orthorhombic Ba₂Cd₂Au₄ZnCu in C222 by DFT (LDA) (remark: doubtful) => density of states within about 0.2 eV of the Fermi level 0.382 states/eV per atom
CaAg2S2 in P-3m1 by PBEsol+D3(BJ) => volume 19 Å³ per atom
TiZrCu2 in P4mm, on the lattice of HfZrCu2 by DFT-HSE06 => density of states within about 0.2 eV of the Fermi level 0.528 states/eV per atom, mean Fermi velocity 4.483 10⁵ m/s
monoclinic Cu₂CdGeSTe₃ in Cm by DFT-r2SCAN (remark: doubtful: the gap is so narrow that the bands may be inverted) => mean electron mass 0.21 electron masses
tetragonal Co-Pd-Sn compound CoPdSn₄ in P4/mmm by mBEEF => volume 21 Å³ per atom
Zr3SnO8 in P-43m by DFT-HSE06 => theoretical band gap 5.8 eV
CsZnScF6 in P312 by DFT-PBEsol => volume 18 Å³ per atom
orthorhombic Bi₃SbS₄O₄ in Amm2 by DFT-r2SCAN => density 7.009 g/cm³, mean distance to the nearest neighbour 2.196 Å, lattice constant a 5.515 Å, lattice constant b 5.516 Å, lattice constant c 14.66 Å, mean distance from Bi to its 4 nearest neighbours 2.364 Å
LaTiCu2Ga in I-4m2 by DFT-HSE06 => density of states within about 0.2 eV of the Fermi level 0.537 states/eV per atom, shear modulus (Hill average) 33.77 GPa, Young's modulus (Hill average) 89.56 GPa, elastic constant C11 121.0 GPa, elastic constant C12 75.61 GPa, elastic constant C13 66.60 GPa
monoclinic ordered Sc₂Se₁.₇₅S₁.₂₅ in C2 by evGW0@r2SCAN => theoretical smallest direct gap 2.268 eV
rhombohedral Ag₃NbSe₃Te in R3m by DFT-r2SCAN => energy of formation -0.5 eV per atom
orthorhombic SrO₄Cl₂ in Ccce by rVV10 => theoretical smallest direct gap 2.084 eV